Computed values

formula  case  functional  remark  areal density of contacts from the film's Al to the electrode's B [per nm²]  shortest length of contacts from the film's Al to the electrode's B [Å]  mean length of contacts from the film's Al to the electrode's B [Å]  areal density of contacts from the film's Sc to the electrode's B [per nm²]  shortest length of contacts from the film's Sc to the electrode's B [Å]  mean length of contacts from the film's Sc to the electrode's B [Å]
a shorted capacitor of wurtzite Al0.75Sc0.25N (0001) between B-ended ZrB2(0001) electrodes  8 cation planes thick, ordered alloy with zigzag chains of the rarer cation, AlB2-type ZrB2 strained to fit the film, abrupt single-domain model, at the interface that the polarization points toward  r2SCAN+rVV10  not checked against measurements  8.4  2.26  2.27  11.1  2.38  2.81